DFT results

compound, space group, functional, harmonic average of the effective mass of holes over crystal directions [m_e]
RbZnI3, "C2/m, monoclinic", r2SCAN+D3(BJ)+SOC, 0.937